intermetallic Mg3Au2In(101) surface [P4/mmm, No. 123], 9.5 Å slab | PBEsol | surface energy γ 1.00 J m-2
Co2ZrTi2Ge4 [C2/m] | r2SCAN+rVV10 | density of states within about 0.4 eV of the Fermi energy 0.619 states/eV per atom
intermetallic MgRuIn2 [Cmcm, No. 63] | r2SCAN+rVV10 | calculated band gap 0.00 eV
Pd6Ag2Ge (palladium silver germanide) [P-62m, No. 189], neutral Ge-on-Ag antisite defect, 27-atom supercell | r2SCAN | average outward movement of the atoms coordinating the defect site -0.065 Å | largest displacement magnitude among host-lattice atoms 0.135 Å
Mg4CdZnO6 (magnesium cadmium zinc oxide) [C2/m, No. 12], neutral vacancy on the Zn sublattice, 48-atom supercell | revPBE0 | calculated maximum gap around the Fermi energy 3.829 eV | calculated gap between the highest occupied and lowest unoccupied levels 0.845 eV | total magnetic moment per cell 2 μ_B | maximum site-projected spin moment 0.420 μ_B
Cd5STe3Se [Cm, No. 8] | r2SCAN (remark: doubtful: the cell and its end members may not have kept one structure) | alloy formation enthalpy from the I4/m parent compounds Cd5SSe4 and Cd5STe4 10.50 meV atom⁻¹
WMo4Al [P-1] | r2SCAN | V/N 15.5 Å3/atom
AuAgSb (gold silver antimonide) [F-43m, No. 216], neutral vacancy on the Sb sublattice, 24-atom supercell | r2SCAN+SOC | density of states within about 0.4 eV of the Fermi energy 0.359 states/eV per atom